{"formula": "amorphous InGaZnO4 (cooled at 3 K/ps)", "case": "Zn atom (bonded to 5 O; 2.60 Å from the defect) at interstitial H (charge +1; as a hydroxyl; nearest metals Zn at 2.5 Å, Zn at 2.6 Å, In at 2.7 Å, Zn at 2.9 Å and Zn at 3.0 Å)", "xc": "LAK on r2SCAN geometries", "remark": "such values missed their lab check; a learned potential made the glass", "⁶⁷Zn NQCC (C_Q) [MHz]": 7.4}
{"formula": "amorphous 1:3:6 indium-gallium-zinc oxide", "case": "Zn atom (bonded to 4 O; 3.57 Å from the defect) at an O vacancy holding two H (charge 0; as two H on metals; the missing O was bonded to 1 Ga and 3 Zn; nearest metals Ga at 1.9 Å, Zn at 2.0 Å, Zn at 2.0 Å, Zn at 2.3 Å and Ga at 3.4 Å)", "xc": "r2SCAN", "remark": "such values missed their lab check; a learned potential made the glass", "⁶⁷Zn NQCC (C_Q) [MHz]": -16.7, "electric-field-gradient (EFG) asymmetry η": 0.84}
{"formula": "amorphous Ga-Zn mixed oxide with a molar Ga-to-Zn ratio of 1:5", "case": "Zn atom (bonded to 4 O; 3.93 Å from the defect) at interstitial H (charge -1; as a hydroxyl; nearest metals Zn at 2.5 Å, Zn at 2.5 Å, Zn at 2.6 Å, Zn at 2.6 Å and Zn at 3.1 Å)", "xc": "LAK on r2SCAN geometries", "remark": "such values missed their lab check; a learned potential made the glass; metals trap two of the electrons, and in HSE06 such forms are almost never as stable as charge +1; includes a lasting rearrangement of the glass", "⁶⁷Zn NQCC (C_Q) [MHz]": -18.5}
{"formula": "amorphous In-Zn mixed oxide with a molar In-to-Zn ratio of 1:2", "case": "Zn atom (bonded to 5 O; 2.85 Å from the defect) at an O vacancy holding one H (charge -1; as H on metal; the missing O was bonded to 4 In; nearest metals In at 1.9 Å, In at 2.2 Å, In at 2.3 Å, In at 2.7 Å and Zn at 2.9 Å)", "xc": "r2SCAN", "remark": "such values missed their lab check; a learned potential made the glass; it may ionize in a larger cell; metals trap two of the electrons, and in HSE06 such forms are almost never as stable as charge +1", "⁶⁷Zn NQCC (C_Q) [MHz]": 13.5, "electric-field-gradient (EFG) asymmetry η": 0.24}